Simulation summary

Formula; Symmetry; System; Theory; Remark; Result
a-TiO₂ with an OH site density of 4.1 sites/nm²; -; "reaction O-H* + MoO2Cl2 → O-MoO2Cl* + HCl at a full inhibitor layer of bis(dimethylamino)dimethylsilane (bound by SiMe2(NMe2)2 + H* → SiC4H12N* + C2H7N; 2.0 per nm²), less one molecule per cell,, surface cell area 1.46 nm²"; HSE06-D3(BJ)//r2SCAN+rVV10; "not checked against measurements; one patch of a glass that a learned potential made"; "apparent activation energy relative to the separated reactants -0.33 eV; activation barrier from the adsorbed state 0.87 eV; ΔETS, inhibited minus uninhibited surface, each at its best site 0.73 eV; reaction energy to the adsorbed products, relative to the separated reactants -0.99 eV; reaction energy between isolated reactants and isolated products -0.57 eV"
CoAl; Pm-3m; migration of the Cl interstitial, rate-limiting transition state for 3D diffusion, Cl with 2 Co and 3 Al neighbors; r2SCAN; "run without spin, though r2SCAN would give the crystal moments; rough, from a coarse k-mesh"; relaxation volume 25.7 Å³
isolated system of one neutral oxygen atom and one neutral tungsten atom; -; lowest state found, head-on (180° c.m. scattering), c.m. energies; scalar-relativistic ωB97M-V; "not checked against measurements; lacks spin-orbit coupling, which matters here"; "distance of closest approach at 1 eV 1.293 Å; distance of closest approach at 3 eV 1.263 Å; distance of closest approach at 10 eV 1.186 Å; distance of closest approach at 30 eV 1.057 Å; distance of closest approach at 100 eV 0.864 Å"
carbon-doped oxide (SiCOH) with one CH3 per Si (amorphous Si₂₂C₂₂O₃₃H₆₆ model); -; one triplet O2 molecule, guest in the most stable position of one cell, its centre 1.1 Å from the nearest atom of the empty glass, nearest guest–host pair O–H at 2.60 Å; r2SCAN+rVV10; "not checked against measurements; the glass is a bond-switching model; the search can miss sites where the gas takes an electron or reacts"; "E_sol (vs. free gas, < 0 if bound) -0.22 eV; solution-energy zero-point correction ΔE_ZPE 0.02 eV"